Computed values

[r²SCAN on r²SCAN+rVV10 geometries] hydroxylated monoclinic HfO2(-111), with 2.3 terminal OH, 2.3 bridging OH and 2.3 H2O per nm², adsorbed product of the step O-H* + Zr(NMe2)4 → O-Zr(NMe2)3* + HNMe2, coverage 0.76 per nm² (remark: the product may have lower forms): vacuum-level shift upon adsorption (vs. the adsorbate-free surface) = -0.45 eV
[r²SCAN on r²SCAN+rVV10 geometries] bare β-Si3N4(0001), intact adsorbed CoCp(CO)2, coverage 0.67 per nm² (remark: the surface is metastable, as it has a lower form): vacuum-level shift upon adsorption (vs. the adsorbate-free surface) = -0.60 eV
[r²SCAN on r²SCAN+rVV10 geometries] bare anatase TiO2(101), intact adsorbed BuSH, coverage 0.86 per nm²: vacuum-level shift upon adsorption (vs. the adsorbate-free surface) = -0.68 eV
[r²SCAN on r²SCAN+rVV10 geometries] OH-terminated α-cristobalite SiO2(101) bearing 4.9 single Si–OH groups per square nanometer, adsorbed product of the step O-WCl4* + H2S → O-WCl3(SH)* + HCl (earlier: WCl5 binds at O-H and loses Cl as HCl), surface coverage 0.61 nm⁻² (remark: the product may have lower forms): vacuum-level shift upon adsorption (vs. the adsorbate-free surface) = -0.06 eV
[r²SCAN on r²SCAN+rVV10 geometries] hydroxylated m-ZrO2(-111) at a bridging OH coverage of 4.5 nm⁻², adsorbed product of the step O-H* + O-Zr(NMe2)3* → (O)2Zr(NMe2)2* + HNMe2 (earlier: Zr(NMe2)4 binds at O-H and loses NMe2 as HNMe2), surface coverage 0.75 nm⁻² (remark: the product may have lower forms): vacuum-level shift upon adsorption (vs. the adsorbate-free surface) = -0.09 eV